Calculated properties

r2SCAN meta-GGA gives Al₄N₆ZnZr in Cm, #8 a formation energy of -1.4 eV/atom.